LDA (VWN) predicts that tetragonal ordered Ga0.25Sc0.75N (I4/mmm, no. 139) (remark: doubtful: it includes the strain energy of another functional's geometry) has a relative energy E_rel (reference: P4/mmm ordering) of 17.49 meV per atom.
MACE-MPA-0 (machine-learned potential) gives tetragonal Zr3NbN4 (I4/mmm, no. 139) a relative energy E_rel (reference: P4/mmm ordering) of 4.275 meV per atom.
SevenNet-0 (machine-learned potential) predicts that orthorhombic CaMgO2 (calcium magnesium oxide) (Imma, no. 74) has a relative energy E_rel (reference: P4/mmm ordering) of -31.58 meV per atom.
PBE gives orthorhombic Hf2RuNi (Immm, no. 71) (remark: doubtful) a relative energy E_rel (reference: P4/mmm ordering) of 16.52 meV per atom.
BLYP gives tetragonal TeSe (I4/mmm, no. 139) (remark: doubtful: it includes the strain energy of another functional's geometry) a relative energy E_rel (reference: P4/mmm ordering) of -13.55 meV per atom.
SevenNet-l3i5 (machine-learned potential) gives tetragonal CoNi3Si8 (I4/mmm, no. 139) a relative energy E_rel (reference: P4/mmm ordering) of 4.563 meV per atom.
PET-OMAD-S (machine-learned potential) gives orthorhombic ordered Zr0.25Ti0.75N (Imma, no. 74) a relative energy E_rel (reference: P4/mmm ordering) of 0.289 meV per atom.
LDA predicts that cubic TiCrN2 (Fd-3m, no. 227) (remark: doubtful: it includes the strain energy of another functional's geometry) has a relative energy E_rel (reference: P4/mmm ordering) of 8.830 meV per atom.